Simulation summary

formula  space group  theory  remark  energy relative to the Cmme order [meV/atom]
Ta<sub>4</sub>CoNi  F222, #22  hybrid DFT (HSE06)  doubtful: it includes the strain energy of another functional's geometry  -4.205